First-principles data

crystal  method  remark  result
TiHI₃ + H₂ → TiH₂I₂ + HI (gas-phase protonolysis)  collision-limit rate theory on ωB97M-V//ωB97X-D3(BJ)  this method missed its lab check on rates; no saddle was found, and the real rate may be far lower; the pair may lose H2 instead  upper limit to log10 of the reaction efficiency k/k_coll at 100 °C (high-pressure limit) -21.8; upper limit to log10 of the reaction efficiency k/k_coll at 200 °C (high-pressure limit) -16.9; upper limit to log10 of the reaction efficiency k/k_coll at 300 °C (high-pressure limit) -13.7; upper limit to log10 of the reaction efficiency k/k_coll at 400 °C (high-pressure limit) -11.4
the gas-phase ligand exchange HfHCl3 + BH3 → HfH2Cl2 + BH2Cl  collision-limit rate theory on ωB97M-V//ωB97X-D3(BJ)  not checked against measurements; no saddle was found, and the real rate may be far lower; the pair may be trapped as a complex  upper limit to log10 of the reaction efficiency k/k_coll at 100 °C (high-pressure limit) -14.5; upper limit to log10 of the reaction efficiency k/k_coll at 200 °C (high-pressure limit) -11.2; upper limit to log10 of the reaction efficiency k/k_coll at 300 °C (high-pressure limit) -9.1; upper limit to log10 of the reaction efficiency k/k_coll at 400 °C (high-pressure limit) -7.6
the gas-phase protolysis InF3 + CH3OH → In(CH3O)F2 + HF  collision-limit rate theory on ωB97M-V//ωB97X-D3(BJ)  this method missed its lab check on rates; no saddle was found, and the real rate may be far lower  upper limit to log10 of the reaction efficiency k/k_coll at 300 °C (high-pressure limit) -2.6; upper limit to log10 of the reaction efficiency k/k_coll at 400 °C (high-pressure limit) -2.3
homogeneous gas reaction in which HfH₂I₂ and SiH₄ swap ligands to yield HfH₃I and SiH₃I  collision-limit rate theory on ωB97M-V//ωB97X-D3(BJ)  not checked against measurements; no saddle was found, and the real rate may be far lower; a second search found a slower path, over a saddle  upper limit to log10 of the reaction efficiency k/k_coll at 100 °C (high-pressure limit) -16.7; upper limit to log10 of the reaction efficiency k/k_coll at 200 °C (high-pressure limit) -13.0; upper limit to log10 of the reaction efficiency k/k_coll at 300 °C (high-pressure limit) -10.6; upper limit to log10 of the reaction efficiency k/k_coll at 400 °C (high-pressure limit) -8.9
homogeneous gas reaction in which TaH₂Br₃ and BH₃ swap ligands to yield TaH₃Br₂ and BH₂Br  collision-limit rate theory on ωB97M-V//ωB97X-D3(BJ)  not checked against measurements; no saddle was found, and the real rate may be far lower; the pair may be trapped as a complex  upper limit to log10 of the reaction efficiency k/k_coll at 100 °C (high-pressure limit) -7.1; upper limit to log10 of the reaction efficiency k/k_coll at 200 °C (high-pressure limit) -5.3; upper limit to log10 of the reaction efficiency k/k_coll at 300 °C (high-pressure limit) -4.1; upper limit to log10 of the reaction efficiency k/k_coll at 400 °C (high-pressure limit) -3.3
gas-phase reaction of CuI with (CH₃)₃CNH₂ giving Cu((CH₃)₃CNH) and HI  collision-limit rate theory on ωB97M-V//ωB97X-D3(BJ)  this method missed its lab check on rates; no saddle was found, and the real rate may be far lower; the pair may be trapped as a complex  upper limit to log10 of the reaction efficiency k/k_coll at 100 °C (high-pressure limit) -25.6; upper limit to log10 of the reaction efficiency k/k_coll at 200 °C (high-pressure limit) -20.3; upper limit to log10 of the reaction efficiency k/k_coll at 300 °C (high-pressure limit) -16.8; upper limit to log10 of the reaction efficiency k/k_coll at 400 °C (high-pressure limit) -14.3
the gas-phase abstraction SiH3N(CH3)2 + Br → SiH3N(CH2)(CH3) + HBr  collision-limit rate theory on ωB97M-V//ωB97X-D3(BJ)  no saddle was found, and the real rate may be far lower  upper limit to log10 of the reaction efficiency k/k_coll at 100 °C (high-pressure limit) -1.4; upper limit to log10 of the reaction efficiency k/k_coll at 200 °C (high-pressure limit) -0.7; upper limit to log10 of the reaction efficiency k/k_coll at 300 °C (high-pressure limit) -0.4; upper limit to log10 of the reaction efficiency k/k_coll at 400 °C (high-pressure limit) -0.2